{"compound": "KGaSnS₄", "space_group": "I-4", "method": "BEEF-vdW", "computed band gap [eV]": 2.40, "expt.": "KGaSnS4 (cubic, Pa-3): band gap 2.1 eV"}
{"compound": "CsNaI₂O₆", "space_group": "Pm", "method": "MACE-MPA-0+D3(BJ) (machine-learned potential)", "volume [Å³ per atom]": 19.4}
{"compound": "SrB₂O₃F₂", "space_group": "P31m", "method": "WC", "remark": "doubtful", "hole mass (harmonic mean over directions) [m_e]": 1.748}
{"compound": "Ag₂Zn₅Al", "space_group": "Pbam", "method": "r2SCAN-L", "density of states within about 0.4 eV of the Fermi level [states/eV per atom]": 0.278}
{"compound": "Li₂RhGa", "space_group": "F-43m", "system": "(001)-plane biaxial strain: +1.2%", "method": "rev-vdW-DF2", "lowest optical phonon at the zone centre (negative if imaginary) [cm⁻¹]": 175.0}
{"compound": "HfNiSi2", "space_group": "Pmn21", "method": "PBEsol", "volume [Å³ per atom]": 13.8}
{"compound": "Sr₂CrTaO₆", "space_group": "P4/mcc", "method": "PBEsol", "remark": "not the ground state", "energy of formation [eV per atom]": -2.88}
{"compound": "FePdNi", "space_group": "Cmcm", "method": "PET-OMat-S (machine-learned potential)", "shear modulus (Hill average) [GPa]": 91.57, "Young's modulus (Hill average) [GPa]": 186.8, "energy relative to the Amm2 structure [meV/atom]": 1.65, "Poisson's ratio (Hill average)": 0.020, "longitudinal speed of sound in a polycrystal [km/s]": 4.323, "transverse speed of sound in a polycrystal [km/s]": 3.026}
{"compound": "Sr₃Rh₇Cu₂", "space_group": "R-3m", "method": "HSE06", "density of states within about 0.4 eV of the Fermi level [states/eV per atom]": 0.640}
{"compound": "Ca₂ScTaO₆", "space_group": "P4/mmm", "method": "r2SCAN", "energy of formation [eV per atom]": -3.36}
{"compound": "CoNiSi₂", "space_group": "P2₁", "method": "r2SCAN", "shortest distance from Si to its first shell of neighbours [Å]": 2.295, "longest distance from Si to its first shell of neighbours [Å]": 2.759}
{"compound": "Mn₂AlZn", "space_group": "P4/mmm", "method": "PBEsol", "orbital moment of the most magnetic element [μB]": 0.025}
{"compound": "zirconium tungstate", "space_group": "P-3m1", "method": "LDA+U", "mean electron mass [electron masses]": 0.76}
{"compound": "Mg₂ZrAu", "space_group": "I4/mmm", "method": "LDA", "density of states within about 0.2 eV of the Fermi level [states/eV per atom]": 0.413}
{"compound": "Ba₂Sc₂O₅", "space_group": "P4/mmm", "system": "at 9 gigapascals", "method": "HLE16", "remark": "doubtful", "hole mass (harmonic mean over directions) [m_e]": 1.472}
{"compound": "LuCoAl2", "space_group": "Cmcm", "method": "PBEsol+U", "density of states within about 0.2 eV of the Fermi level [states/eV per atom]": 0.668}
{"compound": "Hf₃PtSe₈", "space_group": "P-1", "system": "C2/m configuration", "method": "HSE06+D3(BJ)", "computed band gap [eV]": 0.76}
{"compound": "CdSn₄Se₅", "space_group": "I4/m", "system": "(001)-plane biaxial strain: +0.75%", "method": "PBEsol", "strain normal to the (001) plane [%]": -0.186}
{"compound": "FeAu", "space_group": "P4/mmm", "method": "rSCAN", "remark": "doubtful: it includes the strain energy of another functional's geometry", "energy of formation [eV per atom]": 0.13}
{"compound": "nitrogen", "space_group": "P2₁", "system": "at 4 gigapascals", "method": "rev-vdW-DF2", "volume [Å³ per atom]": 14.4}
{"compound": "Pb₂Cd₂ZnSe₅", "space_group": "Cm", "method": "MACE-MPA-0 (machine-learned potential)", "lowest optical phonon at the zone centre (negative if imaginary) [cm⁻¹]": 20.81}
{"compound": "Ti₄CrMoPt₂", "space_group": "P4/mmm", "system": "with the lattice vectors of Ti₄CrMoCo₂", "method": "r2SCAN", "remark": "doubtful: the cells may be in different spin or electronic states, so their differences needn't come from the stated change", "bulk modulus [GPa]": 240}
{"compound": "ZrTiPt2Si2", "space_group": "R3m", "method": "r2SCAN", "energy of formation [eV per atom]": -1.09}
{"compound": "CaPtPdGe₂", "space_group": "I-4m2", "system": "with the lattice vectors of CaCoPdGe₂", "method": "PET-OMat-S (machine-learned potential)", "bulk modulus [GPa]": 124}
{"compound": "BaEuIrZn6", "space_group": "P3m1", "method": "PET-OMat-S (machine-learned potential)", "remark": "doubtful: it relaxed to a cell whose proportions differ from the given one's by over 8%", "bulk modulus [GPa]": 43}
{"compound": "NaCu₂LaSb₂", "space_group": "P-3m1", "method": "PET-OMAD-S (machine-learned potential)", "remark": "without LO-TO splitting", "top optical phonon [cm⁻¹]": 193}
{"compound": "Sc₄AsSb₂Bi", "space_group": "P2/m", "system": "at 0.5 gigapascals", "method": "PET-MAD-S 1.6 (machine-learned potential)", "volume [Å³ per atom]": 24.4}
{"compound": "W2Ru", "space_group": "P-3m1", "method": "r2SCAN+rVV10", "computed band gap [eV]": 0.00}
{"compound": "Y₃PtLi₂", "space_group": "P-3m1", "system": "with the lattice vectors of Y₃PtZn₂", "method": "vdW-DF", "density of states within about 0.2 eV of the Fermi level [states/eV per atom]": 0.656}
{"compound": "CsKAu₂Cl₈", "space_group": "C2", "method": "HSE06", "lattice constant a [Å]": 12.73, "lattice constant b [Å]": 5.979, "lattice constant c [Å]": 10.44, "density [g/cm³]": 3.628, "mean distance to the nearest neighbour [Å]": 2.494, "β of the conventional cell [°]": 101.9}
{"compound": "TiPtNi₂Si₄", "space_group": "Pm", "system": "-1% uniaxial strain parallel to [001]", "method": "LAK", "density of states within about 0.2 eV of the Fermi level [states/eV per atom]": 0.494}
{"compound": "Fe3Al2", "space_group": "Fdd2", "system": "-2.4% biaxial strain in the (010) plane, other dimensions held", "method": "MEAM (force field)", "energy relative to the unstrained cell [meV/atom]": 15.07, "mean in-plane stress, positive in tension [GPa]": -8.457}